## rhombohedral F<sub>6</sub>MnNi (R-3), Sn<sub>Mn</sub>, 1 in every 4 substituted
r2SCAN+rVV10 results
cell spin magnetic moment: 17 μB
highest spin moment of any atom: 2.653 μB

## monoclinic Cl<sub>6</sub>LiSbTl<sub>2</sub> (C2/m), Sn<sub>Sb</sub>, 1 in every 4 substituted
r2SCAN+rVV10 results
cell spin magnetic moment: 1 μB
highest spin moment of any atom: 0.304 μB

## Zr5C4N (Immm), neutral C vacancy (site 2 of 2), 30-atom cell, from the pure elements
r2SCAN+SOC results
remark: doubtful: it includes the strain energy of another functional's geometry
defect formation energy: 1.6 eV

## monoclinic CdHg<sub>3</sub>S<sub>6</sub>Zn<sub>2</sub> (Cm), neutral V<sub>Hg</sub> (site 1 of 3), supercell size: 36 atoms
DFT-LDA results
calculated largest gap near E<sub>F</sub>: 0.438 eV
calculated electronic gap between occupied and empty levels: 0.000 eV

## TaNbRu4Co2 (Pmm2), Pb substituting for Ta, 1 in 4
r2SCAN+rVV10 results
D(E) averaged from about 0.4 eV below to about 0.4 eV above E<sub>F</sub>: 1.071 states/eV per atom

## CaNiSiGe2 (I4mm), (100) surface, 8.4 Å film
DFT (PBEsol) results
D(E) averaged from about 0.2 eV below to about 0.2 eV above E<sub>F</sub>: 0.447 states/eV per atom

## rhombohedral BiKTe<sub>2</sub> (R-3m), (10-10) surface plane, 3.9-Å-thick slab
DFT (PBEsol) results
surface energy: 0.4 J m-2

## hexagonal Ir<sub>3</sub>La<sub>2</sub>Ru (P6<sub>3</sub>/mmc)
HSE06 hybrid DFT results
D(E) averaged from about 0.4 eV below to about 0.4 eV above E<sub>F</sub>: 0.550 states/eV per atom

## monoclinic Ca<sub>5</sub>Pt<sub>2</sub> (C2/c), (001) surface plane, 11.2-Å-thick slab
AM05 results
D(E) averaged from about 0.2 eV below to about 0.2 eV above E<sub>F</sub>: 0.437 states/eV per atom

## tetragonal Cu<sub>2</sub>Pt<sub>9</sub>Ta (P4/mmm), Nb<sub>Ta</sub>, 1 in every 4 substituted
r2SCAN+D3(BJ)-ATM results
D(E) averaged from about 0.4 eV below to about 0.4 eV above E<sub>F</sub>: 0.821 states/eV per atom

## rhombohedral Cr<sub>5</sub>MgSe<sub>7</sub>Te (R3m)
DFT (PBEsol) results
magnetization M: 1.1 μ_B/atom

## trigonal AsBaO<sub>6</sub>V (P312)
r2SCAN meta-GGA results
average volume per atom: 14 Å³ per atom

## monoclinic PdPtZn<sub>4</sub> (C2/m), (100) surface plane, 8.1-Å-thick slab
PET-OMat-S (machine-learned potential) results
surface energy: 0.8 J m-2

## monoclinic CaSc<sub>2</sub>Zn<sub>9</sub> (C2/m), (100) surface plane, 12.8-Å-thick slab
r2SCAN+D3(BJ) results
surface energy: 1.6 J m-2

## orthorhombic ordered Cd<sub>0.4</sub>Zn<sub>0.6</sub>S<sub>0.8</sub>Se<sub>0.2</sub> (Imm2), (100) surface plane, 3.9-Å-thick slab
r2SCAN+rVV10 results
ionization potential (IP): 6.1 eV

## hexagonal Ir<sub>3</sub>Ru<sub>3</sub>V<sub>2</sub> (P-6m2), neutral Vac<sub>Ru</sub>, supercell size: 24 atoms
mBEEF results
D(E) averaged from about 0.4 eV below to about 0.4 eV above E<sub>F</sub>: 0.897 states/eV per atom